Relaxed structures from a DFT study of Ru on Ta's site in Ta2O5 (C2/c)

They can include metastable forms and reference structures, such as a clean host or a free molecule. Learned potentials proposed many of the starting structures, and made any amorphous part.

A periodic cell (O50RuTa19, charge +1, net moment 4 μB), relaxed in HSE06 with forces of up to 0.27 eV/Å left:
70
Lattice="6.4114 -7.3006 0.0282 -7.7548 -2.4335 5.341 -5.068 -7.3006 -5.3974" pbc="T T T"
Ta -0.693 -13.521 -4.302
O -5.349 -6.735 -4.058
Ta -3.605 -10.977 -3.983
Ru -3.541 -6.054 -3.888
O -1.767 -14.907 -3.383
O -1.783 -10.082 -3.362
O 2.123 -11.925 -2.823
O -4.267 -9.516 -2.792
O -7.194 -9.992 -2.611
O -0.796 -7.562 -2.559
O -0.813 -12.493 -2.54
O -3.208 -11.891 -2.031
O 3.126 -9.41 -2.011
O -3.295 -6.944 -2.036
Ta -7.862 -8.524 -1.478
Ta -1.503 -10.854 -1.395
O 0.316 -10.318 -1.394
O -6.09 -7.812 -1.39
Ta -1.46 -6.084 -1.428
O 0.314 -5.372 -1.361
Ta -4.294 -13.388 -1.253
O -6.067 -12.703 -1.347
Ta 2.118 -10.958 -1.261
Ta -4.328 -8.482 -1.283
Ta 2.076 -6.039 -1.252
O -2.474 -14.277 -0.68
O -8.877 -11.815 -0.708
O -2.456 -9.362 -0.677
O 3.978 -6.97 -0.681
O -2.463 -4.526 -0.7
O -4.959 -14.906 -0.08
O -4.95 -9.985 -0.143
O 1.464 -7.546 -0.117
O -4.954 -5.129 -0.142
O 1.456 -2.68 -0.111
O -7.86 -14.318 0.119
O -1.472 -11.898 0.118
O -7.87 -9.46 0.089
O -1.468 -7.022 0.132
O -1.462 -2.166 0.112
O -10.382 -10.039 0.634
O -3.965 -2.768 0.636
O -3.962 -12.513 0.658
O -3.958 -7.629 0.668
O 2.474 -5.207 0.671
Ta -8.549 -10.95 1.218
Ta -8.512 -6.111 1.182
Ta -2.111 -3.67 1.237
O -6.768 -11.625 1.307
O -0.346 -9.19 1.317
Ta -2.139 -8.509 1.282
O -6.743 -6.781 1.305
O -0.33 -4.338 1.341
Ta -4.994 -10.959 1.407
Ta 1.429 -8.531 1.428
Ta -4.969 -6.077 1.425
O -9.558 -7.656 1.938
O -3.133 -10.075 1.99
O -3.121 -5.199 2.007
O -5.625 -9.476 2.552
O 0.779 -7.064 2.599
O -5.627 -4.601 2.561
O -2.127 -7.552 2.831
O -8.525 -5.168 2.768
O -4.621 -2.089 3.331
O -4.621 -6.958 3.357
Ta -2.775 -11.005 3.882
Ta -2.796 -6.045 3.948
O -1.025 -10.254 3.998
Ta -5.658 -3.602 4.106

A periodic cell (O50RuTa19, charge +3), relaxed in DD-RSH-CAM with forces of up to 0.15 eV/Å left:
70
Lattice="6.4114 -7.3006 0.0282 -7.7548 -2.4335 5.341 -5.068 -7.3006 -5.3974" pbc="T T T"
Ta -0.94 -13.324 -4.157
O -5.346 -6.769 -4.074
Ta -3.616 -10.867 -3.974
Ru -3.64 -5.93 -3.73
O -1.776 -10.069 -3.377
O -1.802 -14.924 -3.347
O 2.066 -11.944 -2.853
O -4.281 -9.452 -2.846
O -0.8 -12.418 -2.597
O -7.221 -10.002 -2.618
O -0.787 -7.569 -2.599
O -3.284 -11.802 -2.065
O -3.31 -6.957 -2.103
O 3.123 -9.454 -2.033
Ta -7.873 -8.538 -1.512
Ta -1.403 -6.098 -1.469
Ta -1.398 -10.905 -1.439
O 0.384 -10.294 -1.352
O -6.096 -7.873 -1.392
O 0.348 -5.416 -1.355
Ta -4.204 -13.239 -1.295
O -6.048 -12.809 -1.315
Ta -4.326 -8.541 -1.251
Ta 2.127 -6.098 -1.303
Ta 2.169 -10.832 -1.028
O -2.549 -14.299 -0.682
O -8.879 -11.857 -0.717
O -2.455 -9.411 -0.718
O 3.945 -6.994 -0.673
O -2.473 -4.541 -0.684
O -4.943 -10.04 -0.173
O -4.932 -5.167 -0.195
O 1.471 -7.527 -0.094
O 1.475 -2.607 -0.109
O -4.921 -15.052 0
O -7.823 -14.425 0.055
O -1.506 -11.934 0.063
O -8.021 -9.492 0.068
O -1.495 -7.061 0.077
O -1.489 -2.212 0.088
O -3.993 -12.574 0.633
O -3.967 -7.664 0.614
O -10.408 -10.015 0.676
O 2.461 -5.177 0.683
O -3.993 -2.756 0.653
Ta -8.437 -11.013 1.213
Ta -2.12 -8.534 1.219
Ta -8.502 -6.104 1.203
Ta -2.048 -3.706 1.244
O -6.707 -11.665 1.31
O -0.347 -9.2 1.314
O -6.738 -6.775 1.281
Ta -4.922 -10.97 1.414
Ta -4.949 -6.119 1.369
O -0.296 -4.34 1.363
Ta 1.376 -8.438 1.478
O -3.144 -10.087 1.979
O -9.575 -7.611 2.008
O -3.123 -5.207 1.99
O -5.641 -9.509 2.511
O -5.639 -4.625 2.469
O 0.755 -7.041 2.62
O -8.546 -5.113 2.727
O -2.149 -7.562 2.758
O -4.625 -6.984 3.323
O -4.648 -2.109 3.314
Ta -2.761 -10.95 3.921
Ta -2.782 -6.105 3.909
O -0.995 -10.291 4.014
Ta -5.622 -3.668 3.982

A periodic cell (O50RuTa19, net moment 3 μB), relaxed in DD-RSH-CAM with forces of up to 0.35 eV/Å left:
70
Lattice="6.4114 -7.3006 0.0282 -7.7548 -2.4335 5.341 -5.068 -7.3006 -5.3974" pbc="T T T"
Ta -0.684 -13.422 -4.136
Ta -3.618 -10.973 -3.97
O -5.328 -6.715 -4.047
Ru -3.546 -6.046 -3.884
O -1.77 -14.932 -3.376
O -1.795 -10.065 -3.367
O 2.153 -11.921 -2.803
O -4.274 -9.504 -2.799
O -0.796 -12.417 -2.601
O -7.209 -9.992 -2.626
O -0.805 -7.549 -2.592
O -3.296 -11.859 -2.027
O 3.127 -9.41 -2.003
O -3.292 -6.951 -2.047
Ta -1.439 -10.95 -1.472
Ta -7.855 -8.52 -1.485
O -6.073 -12.754 -1.35
O 0.339 -10.302 -1.354
O -6.078 -7.861 -1.38
Ta -1.444 -6.084 -1.449
Ta -4.289 -8.503 -1.286
O 0.336 -5.424 -1.348
Ta -4.282 -13.372 -1.248
Ta 2.122 -10.951 -1.249
Ta 2.121 -6.063 -1.221
O -2.471 -14.281 -0.677
O -8.873 -11.836 -0.706
O -2.46 -9.404 -0.694
O -2.455 -4.541 -0.695
O 3.969 -6.97 -0.64
O -4.947 -14.894 -0.052
O -4.943 -9.98 -0.124
O 1.474 -7.545 -0.088
O -4.941 -5.121 -0.127
O 1.463 -2.676 -0.095
O -7.881 -14.354 0.067
O -1.48 -11.918 0.086
O -7.882 -9.478 0.064
O -1.477 -7.05 0.09
O -1.471 -2.18 0.095
O -10.378 -10.035 0.619
O -3.957 -7.625 0.65
O -3.959 -2.77 0.636
O -3.968 -12.504 0.657
O 2.453 -5.192 0.676
Ta -8.554 -10.953 1.202
Ta -2.12 -8.533 1.234
Ta -8.526 -6.084 1.197
Ta -2.122 -3.665 1.229
O -6.764 -11.591 1.315
O -0.334 -9.169 1.336
O -6.75 -6.739 1.309
O -0.34 -4.317 1.33
Ta -4.975 -10.944 1.418
Ta 1.455 -8.529 1.448
Ta -4.963 -6.087 1.42
O -3.133 -10.066 1.995
O -9.552 -7.644 1.951
O -3.13 -5.196 1.999
O -5.604 -9.488 2.579
O 0.798 -7.075 2.622
O -5.61 -4.618 2.578
O -8.56 -5.129 2.748
O -2.149 -7.547 2.769
O -4.624 -6.971 3.341
O -4.621 -2.107 3.331
Ta -2.8 -10.954 3.916
Ta -2.802 -6.074 3.926
O -1.024 -10.288 4.002
Ta -5.657 -3.616 4.117
